First-principles data

F on O's site next to a vacancy of Al in alpha-Al2O3 [R-3c] (charge 0, spin 1, about C1 symmetry, nucleus: Al with 6 O at 1.84 to 2.00 Å, 1.87 Å from the atom with the most spin) was studied in DD-PBE0 on HSE06 geometries, where its ²⁷Al nuclear quadrupole coupling constant (NQCC) equals -2.19 MHz and its spin density integrated over the atom's Voronoi cell equals -0.005 electrons.